crystal  case  theory  remark  Mo 3d5/2 core-level binding energy relative to E_F (calibrated against one experimental peak) [eV]  Mo 3d5/2 binding energy shift relative to the substrate peak [eV]  ΔBE_initial(Mo 3d5/2) vs. substrate peak [eV]  final-state contribution to the Mo 3d5/2 core-level shift relative to the substrate peak [eV]
clean Mo(110) surface  surface Mo atom (bonded to 10 Mo, and to 2 C of the adsorbate; 0.1 Å above the adsorbate-free surface's top heavy atom) beside the adsorbed product of the step aniline → NHPh* + H* (aniline dissociates at a bond to H), at a coverage of 0.89/nm²  r2SCAN ΔSCF on r2SCAN+rVV10 geometries  its lab check passed, but had no case like this; the product may have lower forms  227.87  -0.02  0.09  -0.11